DFT results

Task: estimate the Stillinger-Weber (force field) result for wurtzite ZnTe ((11-20) in-plane biaxial strain of -1.5%).
Answer: energy relative to the unstrained cell 3.313 meV/atom and mean in-plane stress, positive in tension -1.278 GPa

Task: estimate the DFT (PBEsol) result for Hg5Se4Te (space group P3m1) (-1.5% [0001] uniaxial strain, lateral dimensions fixed).
Answer: energy relative to the unstrained cell 1.753 meV/atom and uniaxial stress, positive in tension -1.220 GPa

Q: What does EAM (force field) give for the Ni-Al compound NiAl3 (space group Pmmm) ((001) in-plane biaxial strain of +1.6%)?
A: The energy relative to the unstrained cell is 3.043 meV/atom and the mean in-plane stress, positive in tension is 2.249 GPa.

Q: What does PET-OMat-S (machine-learned potential) give for Pt2Si (space group I4/mmm) (+2% uniaxial strain along [110], other dimensions held)?
A: The energy relative to the unstrained cell is 6.395 meV/atom and the uniaxial stress, positive in tension is 6.110 GPa.

Q: What does DFT (PBEsol) give for YNiSb (space group F-43m) (+1.6% biaxial strain in the (001) plane, other dimensions held)?
A: The energy relative to the unstrained cell is 7.212 meV/atom.

Q: What does DFT (r2SCAN) give for TlI-type SnS ((010) in-plane biaxial strain of -1%)?
A: The energy relative to the unstrained cell is 1.966 meV/atom and the mean in-plane stress, positive in tension is -1.230 GPa.

Q: What does PET-OMat-S (machine-learned potential) give for Ce2PdIn8 (space group P4/mmm) (+1.5% uniaxial strain along [100])?
A: The energy relative to the unstrained cell is 1.481 meV/atom and the uniaxial stress, positive in tension is 1.228 GPa.

Task: estimate the DFT (PBEsol) result for the Ba-Rh-Zn compound BaRh3Zn2 (space group P6/mmm) ((0001) in-plane biaxial strain of -1.2%).
Answer: energy relative to the unstrained cell 3.852 meV/atom and mean in-plane stress, positive in tension -2.658 GPa

Task: estimate the DFT (PBEsol) result for In6GaN7 (space group R3) (-2.4% uniaxial strain along [1-100]).
Answer: energy relative to the unstrained cell 4.373 meV/atom and uniaxial stress, positive in tension -3.843 GPa

Task: estimate the GFN1-xTB (tight binding) result for In2Al2BP5 (space group Cm) (+1.2% biaxial strain in the (010) plane).
Answer: energy relative to the unstrained cell 2.645 meV/atom and mean in-plane stress, positive in tension 1.673 GPa

Task: estimate the EAM (force field) result for the Ni-Cu compound Ni3Cu7 (space group C2/m) ((010) in-plane biaxial strain of +1%).
Answer: energy relative to the unstrained cell 0.997 meV/atom and mean in-plane stress, positive in tension 1.318 GPa

Task: estimate the DFT (PBEsol) result for the Pd-Al compound Pd7Al (space group I4/mmm) ((001) in-plane biaxial strain of +0.8%) (remark: doubtful).
Answer: energy relative to the unstrained cell 0.990 meV/atom

Task: estimate the SevenNet-l3i5 (machine-learned potential) result for the Ni-Pt-Ag-Cu compound NiPtAg4Cu10 (space group Pm) (ε_[001] = -1.5%, uniaxial).
Answer: energy relative to the unstrained cell 1.483 meV/atom and uniaxial stress, positive in tension -2.317 GPa

Task: estimate the PET-OMat-S (machine-learned potential) result for In3GaAs2Sb2 (space group Amm2) (+2% biaxial strain in the (010) plane, other dimensions held).
Answer: energy relative to the unstrained cell 7.738 meV/atom and mean in-plane stress, positive in tension 1.872 GPa

Task: estimate the PET-OMat-S (machine-learned potential) result for Zr4GaSiC2 (space group P-6m2) ((10-10) in-plane biaxial strain of +2.4%).
Answer: energy relative to the unstrained cell 13.88 meV/atom and mean in-plane stress, positive in tension 5.490 GPa

Q: What does MACE-MPA-0 (machine-learned potential) give for MgCd2Zn2O5 (magnesium cadmium zinc oxide) (space group I-4m2) ((001) in-plane biaxial strain of -1.6%)?
A: The energy relative to the unstrained cell is 1.845 meV/atom and the mean in-plane stress, positive in tension is -1.325 GPa.